DFT results

* Cs₂HAuBr₆ (I4/mmm, no. 139): PBEsol me* 0.86 m₀
* SnGe₃O₈ (C2/m, no. 12), +2% uniaxial deformation along [100], cell otherwise fixed: GW (G0W0@PBE) calculated bandgap 2.90 eV
* Ca₄FeNi₂C₅ (C2/m, no. 12), (001) in-plane biaxial strain of +1.5%: HSE06 (remark: not the ground state) density of states within about 0.4 eV of the Fermi energy 0.148 states/eV per atom, degree of spin polarisation around EF -8.15 %, largest atomic spin magnetic moment 2.790 μB
* Mg2AuInS4 (I-42m): PBEsol average volume per atom 23.0 Å^3/atom
* alpha-krypton difluoride (I4/mmm, no. 139), under 1 GPa: HSE06+D3 calculated lowest direct band-gap energy E_dir 5.484 eV
* Sc₂Cu₆Ge (C2/m, no. 12): PBEsol density of states within about 0.2 eV of the Fermi energy 0.534 states/eV per atom
* CeCoAs2 (P4/nmm), on the lattice of CePdAs2: PBEsol calculated bandgap 0.00 eV
* Cu₄Hg₂SiGeS₄Se₄ (P1, no. 1), (010) in-plane biaxial strain of -2.4%: HSE06 average volume per atom 20.8 Å^3/atom